Calculated properties

Q: What does finite-field PBEsol give for those unreacted O-H bonds that were held in place (5 per cell) around the step O-Mo(NMe2)3* → O-MoH(NMe2)2* + MeN=CH2 (earlier: Mo(NMe2)4 binds at O-H and loses NMe2 as HNMe2) on hydroxylated α-cristobalite SiO$_2$(101) (single silanols, 4.9 OH/nm²) (supercell cross-section 1.6 nm²) (remark: not checked against measurements; the product may have lower forms; each bond is taken as a local mode)?
A: The summed IR stretch intensity (after the step, E ⊥ surface) is 24 km/mol.

Task: estimate the G0W0@ωB97X-D3(BJ)//ωB97X-D3(BJ) result for gaseous MoCl3(OtBu) (name: (tert-butoxo)trichloromolybdenum) (remark: not checked against measurements).
Answer: binding energy of occupied level 1 counted down from the HOMO, degenerate levels counted once 8.5 eV, binding energy of occupied level 2 counted down from the HOMO, degenerate levels counted once 11.1 eV, binding energy of occupied level 3 counted down from the HOMO, degenerate levels counted once 11.3 eV, binding energy of occupied level 4 counted down from the HOMO, degenerate levels counted once 11.4 eV, binding energy of occupied level 5 counted down from the HOMO, degenerate levels counted once 11.5 eV and binding energy of occupied level 6 counted down from the HOMO, degenerate levels counted once 11.9 eV

Task: estimate the optB88-vdW//rev-vdW-DF2 result for HF/D0_23-ZrAl$_3$(110) (Al-terminated) (remark: the same calculation in rev-vdW-DF2 missed its lab check on binding energies; some starts fell apart, so it may be short-lived).
Answer: harmonic ΔG$_{ads}$ at 200 °C, 10 Pa 0.68 eV, harmonic ΔG$_{ads}$ at 300 °C, 10 Pa 0.88 eV and harmonic ΔG$_{ads}$ at 400 °C, 10 Pa 1.08 eV

Task: estimate the DD-PBE0 on HSE06 geometries result for Be incorporated on the Al sublattice (BeAl) in w-aluminum nitride (charge 0, spin 1/2, about C3v symmetry, nucleus: N with 4 Al at 1.89 to 1.90 Å, 2.88 Å from the atom with the most spin, mean of 3 alike).
Answer: isotropic part of the nitrogen-14 hyperfine tensor 3.49 MHz, nitrogen-14 anisotropic hyperfine parameter (A∥ − a)/2 2.46 MHz, ¹⁴N quadrupole coupling constant e²qQ/h 0.18 MHz and net unpaired spin inside the atomic Voronoi polyhedron 0.042 electrons

Q: What does PBEsol on r²SCAN geometries give for V substituting for Ni in amorphous Ni$_{50}$Zr$_{50}$ (average over sites) (remark: not checked against measurements; a learned potential made the glass; only 2 sites gave a value)?
A: The substitutional formation energy referenced to bulk V and bulk Ni is 1.59 eV.

Q: What does LDA give for perovskite SrZrO3 with 1 In for Zr and 1 F for O in 8 formula units (lowest arrangement found, stress-free, space group P1, pseudocubic axes a ≤ b ≤ c, single domain at 0 K and fixed strain) (remark: the same calculation in r2SCAN+rVV10 missed its lab check)?
A: The lowest principal static dielectric constant is 25.4, the second-largest principal static dielectric constant is 27.3 and the largest principal static dielectric constant is 31.9.

Task: estimate the RPBE//rev-vdW-DF2 result for HI(ads) → H(ads) + I(ads) over Mo(110) at 1.7 nm⁻² C$_6$H$_6$ precoverage (cell cross-section 1.75 nm^2) (remark: any barrier to entering the layer is left out).
Answer: TS energy vs. gas-phase reactant -0.15 eV

Q: What does rev-vdW-DF2 give for *CH$_2$CHNH$_2$ → *CHCHNH$_2$ + *H on the Co/Si-terminated CoSi$_2$(110) facet (remark: not checked against measurements)?
A: The reaction energy with each species adsorbed separately is 0.07 eV.

Task: estimate the r²SCAN result for an H atom (of a hydroxyl; nearest O at 0.979 and 1.90 Å; its O has Zn at 1.96 Å (which has 4 O), Zn at 2.04 Å (4 O), Zn at 2.12 Å (4 O)) at interstitial H (charge +1; as a hydroxyl; nearest metals Zn at 2.4 Å, Zn at 2.4 Å, Zn at 2.6 Å, Ga at 2.7 Å and Zn at 2.7 Å) in amorphous Ga-Zn oxide (Ga:Zn = 1:1) (remark: such values missed their lab check, which had only other elements; a learned potential made the glass; includes a lasting rearrangement of the glass).
Answer: quadrupolar coupling C_Q(²H) 0.251 MHz and electric-field-gradient (EFG) asymmetry η 0.06

Task: estimate the PBEsol result for the bcc W Σ5 (310)[001] symmetrical tilt grain boundary containing S (1.26 solute atoms/nm²) (remark: the same calculation in r2SCAN missed its lab check).
Answer: energy change on moving the solute from its most stable bulk W site to the most stable segregation site (negative if bound) -2.76 eV

Task: estimate the HSE06 result for Ca incorporated on the Zr sublattice (CaZr) in ZrO$_2$ (zirconium oxide) (P4$_2$/nmc, No. 137) (remark: the host's gap may be too narrow).
Answer: E(0/2-) - E$_{VBM}$ 1.63 eV

Q: What does LDA give for layered hexagonal GaN co-doped with 25 cat% Zn and 25 cat% Ge, held flat (cell and ions relaxed to zero stress, single Ga$_{24}$Zn$_{12}$Ge$_{12}$N$_{48}$ SQS cell) (remark: the same calculation in HSE06 missed its lab check)?
A: The theoretical electronic band gap (counting any defect levels) is 0.5 eV.

Q: What does HSE06 on r²SCAN geometries give for an In atom (bonded to 7 O at 2.13 to 2.62 Å) in non-crystalline In–Ga–Zn oxide with [In]:[Ga]:[Zn] = 3:1:1 (undefected host, quenched structure no. 7) (remark: such values missed their lab check, which had only other elements; a learned potential made the glass)?
A: The nuclear quadrupole interaction constant C_Q(¹¹⁵In) is -180 MHz.

Q: What does r²SCAN give for a Zn atom (bonded to 3 O and 1 H; to 4 O without the defect; 1.69 Å from the defect) at an O vacancy holding two H (charge 0; as two H on metals; the missing O was bonded to 4 Zn; nearest metals Zn at 1.7 Å, Zn at 2.0 Å, Zn at 2.1 Å, Zn at 2.6 Å and In at 3.1 Å) in amorphous In-Zn-O with In:Zn = 1:5 (remark: such values missed their lab check; a learned potential made the glass; the sign means little, as η is near 1)?
A: The zinc-67 quadrupolar coupling C_Q is 28.1 MHz and the electric-field-gradient (EFG) asymmetry η is 0.91.

Q: What does r²SCAN ΔSCF on HSE06 geometries give for an O atom (bonded to 2 Al at 1.80 to 1.81 Å and 1 In at 2.25 Å; 2.3 Å from the defect's centre; 1.1 Å into the amorphous Al2O3 from the interface) at an In dangling bond (backed by two P and one O) (charge +1; 0.6 Å into the InP from the interface) in a stack of Al2O3 on In-terminated InP(001) (remark: atoms' shifts narrowly missed their lab check; one small model of the interface; the defect has rebonded away from its first site)?
A: The E$_B$(O 1s, with defect) − E$_B$(O 1s, same atom without defect) is 0.59 eV.

Q: What does harmonic transition-state theory on RPBE//rev-vdW-DF2 give for the reaction SiHOC(CH3)(CHC(CH3)(O))* → acac* + SiH* on Ru(10-11) (acac: acetylacetonate)?
A: The log10 of the forward rate coefficient in s⁻¹ at 200 °C is 7.1, the log10 of the forward rate coefficient in s⁻¹ at 300 °C is 8.0 and the log10 of the forward rate coefficient in s⁻¹ at 400 °C is 8.7.

Task: estimate the rev-vdW-DF2 with spin-orbit coupling result for a bilayer of α-In2Se3-type Al2Se3 (fourfold side up) on α-In2Se3-type Al2Se3 (fourfold side down) in AbBcA CaBbC stacking (site letters run upward through the stack, cations lowercase and anions uppercase) (remark: not checked against measurements).
Answer: E$_v$(Γ) vs. top-surface vacuum level -4.797 eV, fraction of the VBM state localized on layer 1 from the bottom 50 %, fraction of the VBM state localized on layer 2 from the bottom 50 %, E$_C$(M) − E$_{vac}$,top -3.310 eV, CBM weight on layer 1 from the bottom 50 % and CBM weight on layer 2 from the bottom 50 %

Task: estimate the r²SCAN result for vacancy-mediated Sn diffusion in VN (vanadium mononitride) (P$\bar{6}$m2, No. 187) (replacing nitrogen, with a nitrogen-site vacancy as its partner) (remark: this method missed its lab check; a structure wasn't relaxed in its final electronic state; an upper bound).
Answer: activation energy of diffusion at a fixed vacancy concentration 2.95 eV

Q: What does PBEsol on HSE06 geometries give for Sr incorporated on the La sublattice next to Al incorporated on the La sublattice (SrLa–AlLa) in hexagonal lanthanum(III) oxide (P$\bar{3}$m1, No. 164) (charge 0, spin 1/2, about C1 symmetry, nucleus: La with 7 O at 2.35 to 2.76 Å, 2.75 Å from the atom with the most spin) (remark: a lower, rearranged state exists)?
A: The net unpaired spin inside the atomic Voronoi polyhedron is -0.006 electrons.

Q: What does r²SCAN+rVV10 give for Mn_3 on single-layer MoTe$_2$ (lowest-energy structure found, unreacted with the surface) (remark: this method missed its lab check; rests on an intact structure that is metastable against reacting with the surface; its magnetic state differs between methods)?
A: The binding energy per atom relative to free atoms (positive = bound) is 1.42 eV.

Q: What does LAK ΔSCF on r²SCAN geometries give for a Ga atom (neighbours O at 1.92, 1.96 and 1.99 Å; H at 1.61 and 1.87 Å; nearest metal Ga at 3.02 Å; 1.61 Å from the defect) at an O vacancy holding two H (charge 0; as two H on metals; the missing O was bonded to 2 Ga and 1 Zn; nearest metals Ga at 1.7 Å, Ga at 1.9 Å, Zn at 2.0 Å, Ga at 3.0 Å and Ga at 3.2 Å) in amorphous Ga-Zn-O with Ga:Zn = 5:1 (remark: not checked against measurements; a learned potential made the glass)?
A: The Ga 2p binding energy relative to the average for gallium in the defect-free film is 0.10 eV.

Q: What does HSE06 on r²SCAN geometries give for a Ga atom (with a share of the trapped electrons; neighbours O at 1.83, 1.86 and 1.96 Å; nearest metal In at 2.62 Å; 3.91 Å from the defect) at interstitial H (charge -1; as a hydroxyl; nearest metals Zn at 2.4 Å, Ga at 2.4 Å, Ga at 2.4 Å, Ga at 2.5 Å and Ga at 2.7 Å) in amorphous In-Ga-Zn oxide (In:Ga:Zn = 1:4:1) (remark: such values missed their lab check; a learned potential made the glass; metals trap two of the electrons, and in HSE06 such forms are almost never as stable as charge +1; includes a lasting rearrangement of the glass)?
A: The ⁷¹Ga quadrupolar coupling constant C_Q is 22.3 MHz and the electric-field-gradient (EFG) asymmetry η is 0.58.

Q: What does HSE06 give for As substituting for Ga near the interface between Al$_2$O$_3$ and As-terminated GaAs(001) (GaAs side of interface 2, 2.5 Å in, lower (001) face of GaAs with As termination against Al$_2$O$_3$, 4 As first neighbours) (remark: one site in one model; shallow levels aren't counted)?
A: The equilibrium charge state with E$_F$ = E$_{VBM}$ of GaAs is 2 e and the stable charge state for the Fermi level at the GaAs conduction band minimum is 0.00 e.

Q: What does ωB97M-V/SMD//B3LYP-D4 give for H$_3$PO$_4$-mediated Si–O bond scission in the SiO$_2$ model cluster Si(OH)$_3$-OSiH$_3$ in water (6 extra explicit H2O, [etchant] = 1 M, associative pathway) (remark: this method missed its lab check)?
A: The free energy of the pre-reaction complex with respect to the isolated reactants at 25 °C is 19.0 kJ mol⁻¹, the free energy of the Si–O bond-forming transition state TS1 relative to the isolated reactants at 25 °C is 59.0 kJ mol⁻¹, the Gibbs free energy of the first intermediate (adduct) relative to the separated reactants at 25 °C is 54.4 kJ mol⁻¹, the G(TS3, Si-O breaking) − ΣG(isolated reactants) at 25 °C is 65.3 kJ mol⁻¹ and the G$_{rel}$ of the product complex (25 °C, reference: infinitely separated reactants) is 35.2 kJ mol⁻¹.

Q: What does LAK on r²SCAN geometries give for substitutionally Sb-doped MgZnO$_2$ (Pmc21), Sb_Mg on 3.12% of the Mg sites, 6.6×10²⁰ cm⁻³ (non-SOC calculation, ordered alloy host at its undoped r2SCAN lattice constants, periodic neutral impurity array) (remark: the same calculation in HSE06 missed its lab check)?
A: The rigid-band optical effective mass of the undoped host along the a axis at the same electron density is 0.432 m_0, the b-axis optical effective mass of the pure host with the Fermi level rigidly shifted to give the same electron density is 0.449 m_0 and the electron optical mass parallel to c for the rigid-band host at equal carrier concentration is 0.442 m_0.

Q: What does r²SCAN ΔSCF give for a W atom (bonded to 1 H at 1.87 Å and 10 W at 2.61 to 3.27 Å; bonded to the added H; in the electrode's outer plane) at H on O's site (1.8 Å into the monoclinic HfO2(010) from the electrode's outer plane) in a stack of W(110)/monoclinic HfO$_2$(010)/W(110) with an excess of 5.6 O atoms nm⁻² (remark: atoms' shifts narrowly missed their lab check; one small model of the interface; includes a wider rearrangement of the stack)?
A: The W 4f7/2 XPS peak position in binding energy (E$_F$ = 0, calibrated to one measured peak) is 30.72 eV and the E$_B$(W 4f) − mean E$_B$(W 4f, defect-free electrode interior) is -0.37 eV.

Task: estimate the ωB97X-D3(BJ) result for the transition state of the gas-phase oxidative addition RhH(PF3)3 + H2 → RhH3(PF3)3 (singlet path, step 2 of 2).
Answer: interatomic distance for the H–H bond that undergoes cleavage 1.21 Å, Mayer bond order of the hydrogen–hydrogen bond that breaks during the reaction 0.29, Rh···H separation for the shorter bond made in the reaction 1.61 Å, rhodium–hydrogen Mayer bond order for the shorter bond formed during the reaction 0.66, Rh–H distance for the longer bond formed in the reaction 1.62 Å and Rh–H bond order (Mayer) for the longer of the bonds formed in the reaction 0.66

Task: estimate the r²SCAN-D4/SMD//B3LYP-D4 result for hydrolytic Si–H bond scission in Si(SiH$_3$)F$_2$–H promoted by the acid H$_3$O⁺ in aqueous solution (silicon cluster model) (3 extra explicit H2O, [etchant] = 1 M, associative pathway) (remark: this method missed its lab check; probably too high, as the hydronium must stay beside the bond).
Answer: Gibbs free energy barrier at 25 °C (largest rise from the reactants or any preceding minimum) 77.8 kJ mol⁻¹ and log10(k$_{Eyring}$/s⁻¹) per bond at 25 °C with 1 mol/L etchant -0.8

Task: estimate the rev-vdW-DF2 result for the reaction Si2Cl6* → 2 SiCl3* on Ni/Si-terminated NiSi(111) precovered with 1.9 dmap per nm² (1.54 nm² cell, dmap: 1-dimethylamino-2-propoxide) (remark: this method missed its lab check on clean surfaces' barriers; the layer has a lower arrangement that the search missed; only an estimate, as no saddle converged; the clean surface's cell may differ in width; the clean surface's value is doubtful).
Answer: ΔE$_{TS}$ relative to the clean surface (gas-phase reference for both) 0.61 eV

Task: estimate the ωB97M-V//ωB97X-D3(BJ) result for the gas-phase reaction NiCl$_2$ + H$_2$O$_2$ → Ni(OOH)Cl + HCl (remark: this method missed its lab check on transition metals' reaction enthalpies).
Answer: ΔH of reaction at 298 K 40.6 kJ mol⁻¹, reaction free energy ΔG at 100 °C and 1 bar 39.0 kJ mol⁻¹, reaction free energy ΔG at 200 °C and 1 bar 38.3 kJ mol⁻¹, reaction free energy ΔG at 300 °C and 1 bar 37.5 kJ mol⁻¹ and reaction free energy ΔG at 400 °C and 1 bar 36.5 kJ mol⁻¹

Task: estimate the rev-vdW-DF2//r²SCAN+rVV10 result for the etch step *TaO + *Cl → TaOCl(g) (the Ta is an adatom, and takes Cl from the terrace) on Ta(110) with 4.9×10¹⁴ Cl/cm² on its terrace (1.23 nm^2 surface supercell) (remark: not checked against measurements; a higher saddle may lie on the way; its electronic state is in doubt; other bonds change too; the open-shell product is less sure).
Answer: overall activation barrier including product desorption (maximum energy increase from any state to a subsequent one) 5.39 eV

Q: What does rev-vdW-DF2 give for the hfac (hexafluoroacetylacetonate) H-loss step Rh(hfac)(CO)$_2$* → Rh(CF$_3$C(O)CC(CF$_3$)O)(CO)$_2$* + H* on Rh(111) precovered with 4.5 C$_2$H$_5$ per nm² (1.57 nm² cell, hfac: hexafluoroacetylacetonate) (remark: this method missed its lab check on clean surfaces' barriers; the barrier may be too high, as the path starts above the reactants' lowest state)?
A: The E$_a$ from the adsorbed reactant is 1.57 eV, the TS energy vs. gas-phase reactant is -0.74 eV and the ΔE$_{TS}$ relative to the clean surface (gas-phase reference for both) is 1.28 eV.